First-principles data

Within r2SCAN+U, orthorhombic CaCo₂O₄ (Pmmn) is found to have a volume of 10.7 Å3/atom.

orthorhombic Sc₃O₄ (Cmmm) was studied in PBEsol, where its K_0 equals 147 GPa.

trigonal CsSrAsO₃ (P3) was studied in r2SCAN, where its calculated bandgap equals 3.85 eV.

orthorhombic Au₂Be (012) (Pnnm) was studied in r2SCAN, where its E_surf equals 0.76 J/m².

Within r2SCAN, tetragonal WFe₂B₂ (P4/mbm) is found to have a mass per unit volume of 10.78 g/cm3, a cohesive energy E_c of 6.23 eV atom⁻¹ and an electronic DOS g(E_F) of 0.381 per eV per atom.

Within r2SCAN+rVV10, ZrNbS4 (P-3m1) is found to have a mass per unit volume of 4.08 g/cm3, an energy above the lowest-energy combination of other phases of 64 meV/atom, a cohesive energy E_c of 5.62 eV atom⁻¹ and an electronic DOS g(E_F) of 0.27 per eV per atom.

Within r2SCAN, rhombohedral MgTi₅B₄N₄ (R3̄m) is found to have an elastic shear modulus of 194 GPa and a Young's modulus of 462 GPa.

trigonal Rh₂WO₆ (P321) was studied in r2SCAN+U, where its mass per unit volume equals 8.41 g/cm3 and its energy above the lowest-energy combination of other phases equals 17 meV/atom.

beta-SO₃ (100) was studied in r2SCAN+rVV10, where its valence band maximum below the vacuum level equals 9.71 eV.

Within r2SCAN+U, tetragonal K₃CuO₂ (P4₁2₁2) is found to have a degree of cancellation of the positive thermal expansivity contribution by negative-γ phonon modes at T = 300 K (Hubbard-corrected r2SCAN) of 0.00 %.

tetragonal Mg₃Ir₂ (001) (I4/mmm) was studied in PBEsol, where its E_surf equals 0.65 J/m².

Within r2SCAN, C15 GdCo₂ (331) is found to have a vacuum work function of 3.17 eV.